[PET-OMat-S (machine-learned potential)] Cs2NaGaI4 (P2/m): enthalpy of formation = -1.26 eV atom⁻¹
[PET-OMAD-S (machine-learned potential)] ZnBe3SeTe3 (Pm), +2% biaxial strain parallel to (100): lowest zone-centre optic mode frequency (negative when imaginary) = 52.86 1/cm
[DFT-PBEsol] AlGaMgSeS2Te (P1), +1.6% biaxial strain in (001), no Poisson relaxation: lowest zone-centre optic mode frequency (negative when imaginary) = 70.71 1/cm, orientationally averaged electronic relative permittivity εr,∞ = 6.126, orientationally averaged refractive index in the long-wavelength limit = 2.475
[r²SCAN+D3(BJ)] Ga2In2STe2Se (Pm): mean atomic volume = 29.4 Å^3/atom
[DFT-PBEsol] AlGa4InP6 (P3m1) (remark: doubtful): orientationally averaged electronic relative permittivity εr,∞ = 10.34, orientationally averaged refractive index in the long-wavelength limit = 3.216
[vdW-DF2] AuSr2O2Cl (R-3m): lowest zone-centre optic mode frequency (negative when imaginary) = 52.51 1/cm
[HISS] Nb2Hf (Cmcm), using the TiNb2 cell parameters: theoretical band-gap energy = 0.00 eV
[CHGNet 0.3.0 (machine-learned potential)] AlMgB4 (P6/mmm), m/n superlattice, m = 1, n = 1: mean atomic volume = 9.1 Å^3/atom
[MACE-MPA-0 (machine-learned potential)] Mg3BaO4 (Cmmm): lowest zone-centre optic mode frequency (negative when imaginary) = -159.8 1/cm
[DFT-r2SCAN] ScSbO4 (Cmmm), uniaxial strain ε = -0.8% along [010]: mean atomic volume = 11.8 Å^3/atom
[BEEF-vdW] Ga2InCu3Te6 (Cm): enthalpy of formation = -0.24 eV atom⁻¹
[DFT-PBEsol] potassium hexafluoroarsenate(V) (KAsF6) (R-3), +3% strain along [0001], no Poisson relaxation: E_strain = 1.144 meV/atom, uniaxial stress (tension positive) = 0.764 GPa
[DFT-HSE06] NaLi2YAs2 (P-3m1): effective mass of electrons = 0.44 mₑ
[DFT-PBEsol] HgCaSe2 (R-3m) (remark: without LO-TO splitting): highest Γ-point phonon frequency = 180 1/cm
[DFT-PBEsol] Pt2GeSi (Cm): crystallographic density Dx = 12.24 g cm⁻³, mean nearest-neighbour distance = 2.418 Å, a = 6.768 Å, b = 4.010 Å, c-axis lattice parameter = 5.382 Å, β angle of the conventional unit cell = 114.2 °
[DFT (LDA)] Fe3NiCo2 (C2/m): magnetic moment = 1.90 μB per atom